| Compound | Case | Theory | Remark | Result |
|---|---|---|---|---|
| isolated slab with 5 metal-atom layers built from bulk P42/nmc HfO2 in the (101) orientation | 4 oxygen per 45 Å² of each face exchanged for 2 fluorine apiece, indices for lattice parameters 3.6, 3.6 and 5.2 Å | r²SCAN+rVV10 | not checked against measurements; it may have no barrier to the lower form; only metastable | surface stress along the 7.13 Å cell edge (tensile positive) 1.28 N/m; in-plane surface stress normal to the 7.13 Å lattice vector (positive = tensile) 0.58 N/m; magnitude of the surface shear stress along the 7.13 Å cell edge 0.16 N/m |
| a single Cu adatom on one layer of pseudomorphic Pd on Cu(100) | - | r²SCAN+rVV10 | not checked against measurements; a lower route may have been missed; the adatom is partly embedded, or the surface buckles under it; probably depends on the cell's size; the added element's arrangement is assumed | exchange diffusion barrier with a surface atom 1.053 eV |
| tetragonal ZrO2 in P42/nmc with Y at 6.25% and Ti at 3.12% of the cation sites and O vacancies at 1.56% of the O sites for charge neutrality | no applied stress, one SQS realization with cell contents Zr29Y2TiO63 | HSE06 on r²SCAN+rVV10 geometries | not checked against measurements | top of the occupied states relative to that of the polar Pca2_1 phase, anion-aligned -0.15 eV; anion-aligned conduction band edge, with the polar Pca21 phase's conduction band edge as zero 0.79 eV |
| the gas-phase reaction SeH(NEt2) → SeH + NEt2 | - | a collision-limit estimate on r²SCAN-D4//PBE0-D3(BJ) | not checked against measurements | log10(k∞,max/s⁻¹) at 200 °C -1.3; log10(k∞,max/s⁻¹) at 300 °C 2.0; log10(k∞,max/s⁻¹) at 400 °C 4.4 |
| ring-opening step C6(ring, ad) → C6(chain, ad) at the Ru(0001) surface | chain-C6: a chain of bare carbon atoms, ring-C6: a ring of bare carbon atoms | harmonic transition-state theory on RPBE//rev-vdW-DF2 | - | lg(k_fwd/s⁻¹) at 200 °C 5.5; lg(k_fwd/s⁻¹) at 300 °C 7.0; lg(k_fwd/s⁻¹) at 400 °C 8.0; common logarithm of the rate constant of the back reaction in s⁻¹ at 300 °C -0.2 |
| elementary step CH2CH* + * → CH2C* + H* on Ni(111) | - | rev-vdW-DF2 | - | d(C–H) at the transition state for the bond being cleaved 1.67 Å; ν_imag of the transition state (magnitude, slab frozen) 731 cm-1; total net Bader charge of the adsorbed species in the TS geometry -0.41 e; ZPE correction to the forward barrier -0.10 eV |
| elementary step HCHO* + * → CH2* + O* on Mo(110) | - | RPBE//rev-vdW-DF2 | not checked against measurements | ΔE_rxn (species adsorbed separately) -1.50 eV |
| amorphous Ga-Zn oxide (Ga:Zn = 1:5) | O atom (bonded to 4 Zn; 3.08 Å from the defect) at an O vacancy holding two H (charge 0; as two H on metals; the missing O was bonded to 4 Zn; nearest metals Zn at 1.7 Å, Zn at 1.8 Å, Zn at 2.8 Å, Zn at 2.9 Å and Zn at 3.7 Å) | DFT-r2SCAN | such values missed their lab check; a learned potential made the glass | nuclear quadrupole coupling constant C_Q of ¹⁷O -1.97 MHz; EFG asymmetry parameter η 0.71 |